r²SCAN gives H_i at the ⟨c⟩ screw threading dislocation core in AlN in P63mc (Burgers vector [0001], line along [0001], lowest core structure found, one defect per 10.0 Å of line) a distance from H to its nearest atom (at the core, charge +1) of 1.02 Å, a Löwdin charge of H (at the core, charge +1) of 0.28 e, a distance of its best site from the core's centre (charge +1) of 1.6 Å and an excess Voronoi volume of its best site in the clean core (charge +1) of 9.7 %.